Mn₂MoO₅ (111) (I4₁/amd) was studied in r2SCAN (remark: perhaps lowered by a distortion), where its specific surface energy equals 0.62 J m-2.